Computed values

Q: What does LAK + Boltzmann transport with a constant mean free path give for FeB-type YPt (relaxed using the r2SCAN functional, b the shortest axis and a the longest) (remark: the same calculation in r2SCAN missed its lab check; a component's sign depends on the scattering that is assumed)?
A: The weak-field ordinary Hall coefficient at 295 K with the magnetic field along the a axis is 0.273 ×10⁻¹⁰ m³/C, the ordinary RH (B ∥ b, B → 0, 295 K) is -0.561 ×10⁻¹⁰ m³/C, the ordinary Hall coefficient R0 in the low-field limit (T = 295 K, H ∥ c, negative for electrons) is 0.785 ×10⁻¹⁰ m³/C and the direction-averaged initial slope dρ_H/dB of the ordinary Hall resistivity at 295 K (negative if electron-like) is 0.166 ×10⁻¹⁰ m³/C.

Task: estimate the HSE06 on r²SCAN geometries result for GaAs (F-43m) with Te on 6.25% of the As sites (1.4×10²¹ cm⁻³) (periodic array of neutral dopants, at the undoped r2SCAN lattice, no spin-orbit coupling) (remark: not checked against measurements).
Answer: number of delocalised electrons contributed per dopant 1 and calculated undoped host band gap 1.300 eV

Q: What does GGA-PBEsol give for a 6-atom Rh cluster on Ag(111) (unreacted with the surface) (remark: the same calculation in r2SCAN+rVV10 missed its lab check; the program warned about an electronic state)?
A: The energy of the heaped or upright form less the flat-lying form is 0.40 eV.

Task: estimate the r²SCAN+rVV10 result for a top Co atom (originally bonded to 5 Cl) carrying 2 I (the surface has 2 Cl fewer) on CoCl2(10-14) facet (A = 1.49 nm² per surface cell).
Answer: Bader charge on Co 1.04 e, net Bader charge of all ligands -0.79 e, outward movement of the Co atom 0.07 Å, shortest surface bond of the Co atom 2.31 Å and number of bonds still linking the Co atom to the surface 2

Task: estimate the harmonic transition-state theory on optB88-vdW//rev-vdW-DF2 result for the reaction SiClI2* → SiClI* + I* on Ni-terminated δ-Ni2Si(100) (axes b < a < c) (remark: the same calculation in rev-vdW-DF2 missed its lab check on barriers; an adsorbate has partly split; the path may not begin at the reactant's pose; no saddle was found on the path).
Answer: lg(k_rev/s⁻¹) at 300 °C, site-normalised, unit coverages 7.4

Q: What does G0W0@r²SCAN + r²SCAN relaxation energies give for a W dopant on a Ba site in tetragonal perovskite BaTiO3 (remark: the perfect host is probably unstable at 0 K; spin-orbit coupling matters here, and is left out; less sure for a partly filled d or f shell; a charge may not be stable; the host's gap is unsure; not converged with the cell's size; not checked against measurements)?
A: The (+4/+3) charge transition level above the VBM is 2.24 eV.

Task: estimate the transition-state theory on r²SCAN+rVV10 result for one Kr atom in non-crystalline HfSiO4 (at the migration bottleneck of one glass model, inside a ring with 2 Hf, 5 Si and 7 O members, centred 2.26 Å from the nearest atom before gas insertion, tightest contact 2.74 Å from guest Kr to host O) (remark: not checked against measurements; a learned potential made the glass; uncertain by an order of magnitude or more; a real film may be far more permeable).
Answer: log10 of that cell's dilute-gas permeability in mol/(m s Pa) at 25 °C -45.7, log10 of that cell's dilute-gas permeability in mol/(m s Pa) at 200 °C -34.1, log10 of that cell's dilute-gas permeability in mol/(m s Pa) at 400 °C -28.1 and log10 of that cell's dilute-gas permeability in mol/(m s Pa) at 900 °C -22.1

Task: estimate the r²SCAN result for an Al–H defect pair (Al_{Hf}–H_{i}) in monoclinic HfO2 (q = -2).
Answer: net Bader charge of one oxygen atom located 0.4 Å from the centre of the defect -1.43 e, net Bader charge of one hafnium atom located 1.9 Å from the centre of the defect 2.61 e, net Bader charge of one hafnium atom located 2.1 Å from the centre of the defect 2.61 e, net Bader charge of one oxygen atom located 2.2 Å from the centre of the defect -1.38 e, net Bader charge of one oxygen atom located 2.5 Å from the centre of the defect -1.34 e and Bader charge of one O atom 2.8 Å from the defect center (lower value of the 2 types at that distance) -1.41 e